DFT results

According to transition-state theory on rev-vdW-DF2//r2SCAN+rVV10, the reaction O-SiH3* + HCOOH → O-SiH2(O2CH)* + H2 (co-reactant's ligand exchange; following O-H* + SiH3(NiPr2) → O-SiH3* + HNiPr2; the grafted Si is bonded to one O of the surface) on α-cristobalite SiO₂(101) slab with 4.9 single Si–OH groups per square nanometer of surface (lateral cell size 1.63 nm²) (remark: r2SCAN+rVV10 missed its lab check on barriers) has a log10 of the rate constant (s⁻¹) for reaction from the adsorbed state at 300 °C of 1.1 and a log10 of the rate constant (s⁻¹) for reaction from the adsorbed state at 400 °C of 2.6.